Calculated properties

TM run on NbW₃S₄Se₄ (P6̄m2) finished: average DOS within approximately ±0.4 eV of the Fermi level = 0.235 states/eV per atom
DFT-PBEsol run on MgPt₆Sn (P4/mmm) finished: average DOS within approximately ±0.4 eV of the Fermi level = 0.607 states/eV per atom
optB88-vdW run on Pt₅Ni₃Ge₇Si (Pm), As-on-Ge substitution (site 7 of 7), sublattice concentration 1/21 finished: average DOS within approximately ±0.4 eV of the Fermi level = 0.332 states/eV per atom
r2SCAN+D3(BJ) run on Ti2Sn (I4/mmm), neutral Ti-on-Sn antisite, 27-atom cell finished: average DOS within approximately ±0.4 eV of the Fermi level = 0.927 states/eV per atom
hybrid DFT (HSE06) run on Y₂Pt₄InGa₃ (P4̄m2) finished: average DOS within approximately ±0.4 eV of the Fermi level = 0.396 states/eV per atom
optB88-vdW run on Hf₆NO (R3̄), neutral vacant Hf site, supercell of 32 atoms finished: average DOS within approximately ±0.4 eV of the Fermi level = 0.648 states/eV per atom
BLYP run on BaAgIn₆ (P4/mmm), Pt-on-Ag substitution, sublattice concentration 1/4 finished: average DOS within approximately ±0.4 eV of the Fermi level = 0.351 states/eV per atom
MS-PBEl run on HfTa₂AlC₂ (P6₃/mmc) finished: average DOS within approximately ±0.4 eV of the Fermi level = 0.273 states/eV per atom